Computed values

According to rev-vdW-DF2, a two-dimensional structure of alpha-germanium selenide (Pnma, No. 62) (3 monolayers) (remark: doubtful) has a CBM effective mass of 1.65 m0.

At the PBE+D3(BJ) level, As substituting for Se in Sc2CuS3Se (P-6m2) (1 in 4) shows a length of lattice vector a of 3.755 angstrom, a c-axis lattice parameter of 11.80 angstrom, a mean distance between the dopant and its 6 nearest neighbours of 2.776 angstrom and a volumetric strain based on volume per atom of -1.352 %.

At the PBE+D3(BJ) level, tetragonal SnPbO2 (P4/nmm, No. 129) shows a V/N of 18.9 Å3/atom.

At the DFT (PBEsol) level, orthorhombic GaIn3SbP3 (Amm2, No. 38) shows an E_form of -0.17 eV atom⁻¹.

At the DFT (r2SCAN) level, a (110)-oriented surface of tetragonal Al3Rh (P4/mmm, No. 123) (4.0 Å slab) shows a near-Fermi-level density of states (DOS, window half-width ≈ 0.2 eV) of 0.533 states/eV per atom.

At the DFT (PBEsol) level, a neutral S-on-Se antisite defect (S_Se) in tetragonal Cd2SSe (P-4m2, No. 115) (32-atom simulation cell, with respect to the elemental phases) shows a ΔEf of -0.15 eV.

According to DFT (PBEsol), monoclinic Cu3InSc2O6 (C2/m, No. 12) has a V/N of 13.0 Å3/atom.

At the DFT (PBEsol) level, the (100) surface of MnCoAs (Pmm2) (5.3 Å film) shows a magnetic moment of 1.43 μB per atom.

At the DFT (LDA) level, the (11-20) surface of Tl2CO (P3m1) (7.7 Å film) (remark: doubtful: it includes the strain energy of another functional's geometry) shows an E_surf of 0.78 J m-2.

According to MS2, a (110)-oriented film of CuAl2 (roughly 12 Å in thickness, outermost Al sites occupied by Pt) has a work function Φ of 4.82 eV.

According to PBE+D3(BJ), a two-dimensional structure of monoclinic TiHfS2Se2 (P2/m, No. 10) (thickness 1 layer) has a work function Φ of 5.44 eV.

According to MACE-MPA-0 (machine-learned potential), orthorhombic MnRuO4 (Cmmm, No. 65) has a Hill shear modulus of 36.06 GPa, a VRH Young's modulus of 97.00 GPa, a polycrystalline Poisson's ratio ν (Hill average) of 0.345, a longitudinal acoustic velocity (polycrystalline average) of 5.237 km s⁻¹, a polycrystalline transverse sound velocity of 2.547 km s⁻¹ and a ΘD (elastic) of 383.7 K.

According to DFT (PBE), W-site vanadium (site 2 of 3) in trigonal MoWN2 (P3m1, No. 156) (with 11.1% vanadium) has a length of lattice vector a of 2.947 angstrom, a c-axis lattice parameter of 18.88 angstrom, a mean distance between the dopant and its 4 nearest neighbours of 1.965 angstrom and a volumetric strain based on volume per atom of -0.389 %.

At the DFT (r2SCAN) level, Ga substituting for B in AlB2-type HfB2 (P6/mmm) (1 in 16) shows a near-Fermi-level density of states (DOS, window half-width ≈ 0.4 eV) of 0.100 states/eV per atom.

According to DFT (PBEsol), monoclinic Ge5SSe2Te2 (Cm, No. 8) has a V/N of 23.0 Å3/atom.

At the WC level, a (110)-oriented surface of L10 ZnNi (P4/mmm, No. 123) (11.5 Å slab) (remark: doubtful: it includes the strain energy of another functional's geometry) shows an E_surf of 1.91 J m-2.

According to DFT (PBE), a (100)-oriented surface of tetragonal indium monotelluride (I4/mcm, No. 140) (4.3 Å slab) has a VBM depth below vacuum of 4.97 eV.

At the rev-vdW-DF2 level, a sheet of GeIn2Te4 (R-3m) (2 layers) shows a calculated bandgap of 0.00 eV.

According to DFT (r2SCAN), S substituting for Cl in YBi2O4Cl (P4/mmm) (1 in 4) has a length of lattice vector a of 3.857 angstrom, a c-axis lattice parameter of 8.943 angstrom, a mean distance between the dopant and its 20 nearest neighbours of 3.572 angstrom and a volumetric strain based on volume per atom of -0.675 %.

At the DFT (PBEsol) level, SnGe2Si2 (Cm) shows an E_form of 0.07 eV atom⁻¹.

At the DFT (PBE) level, the (100) surface of Sr2HfSnO6 (I4/m) (5.7 Å film) shows an E_vac − E_CBM of 2.43 eV.

According to DFT (LDA), a (100)-oriented surface of orthorhombic SnCu3 (Pmmn, No. 59) (6.5 Å slab) has a work function Φ of 4.77 eV.

At the DFT (PBEsol) level, Sb substituting for Se in GeSSe (Cc) (8.33% Sb) shows a length of lattice vector a of 7.954 angstrom, a unit cell dimension b of 7.984 angstrom, a c-axis lattice parameter of 6.069 angstrom, a mean distance between the dopant and its 2 nearest neighbours of 2.646 angstrom and a volumetric strain based on volume per atom of -0.222 %.

According to DFT (PBE), MgCdCu4Si2Se8 (Pm) has a V/N of 23.1 Å3/atom.

According to DFT (LDA), a two-dimensional structure of monoclinic TiHfSe4 (C2/m, No. 12) (2 monolayers) has a near-Fermi-level density of states (DOS, window half-width ≈ 0.2 eV) of 0.190 states/eV per atom.

According to PET-OMAD-S (machine-learned potential), a (11-20)-oriented surface of trigonal cadmium germanium nitride (P3m1, No. 156) (6.6 Å slab) has an E_surf of 0.70 J m-2.

According to PBE+D3(BJ), a two-dimensional structure of monoclinic ReMoS2Te2 (Cm, No. 8) (thickness 1 layer) (remark: doubtful) has a work function Φ of 3.68 eV.

According to DFT (PBE), Hf-site Ga (Ga_Hf) in rhombohedral HfSnGe2 (R3m, No. 160) (1 out of 7) has a substitution energy E_sub of -0.28 eV.

According to DFT (PBEsol), the (001) surface of MoSi2-type Au2Al (I4/mmm) (4.4 Å film) has a work function Φ of 4.84 eV.

According to HSEsol, rhombohedral RuTiO3 (R3c, No. 161) has a calculated bandgap of 1.34 eV.

At the DFT (LDA) level, a (100)-oriented surface of tetragonal Pb3Si2C (I-4m2, No. 119) (4.1 Å slab) shows a mean NN distance of 2.399 angstrom, an extent of the slab's atomic coordinates along the surface normal of 4.618 angstrom and a shortest interatomic distance of 2.137 angstrom.

At the DFT (LDA) level, a (010)-oriented surface of orthorhombic Ge2N2O (Cmc21, No. 36) (11.7 Å slab) shows an E_vac − E_CBM of 5.25 eV.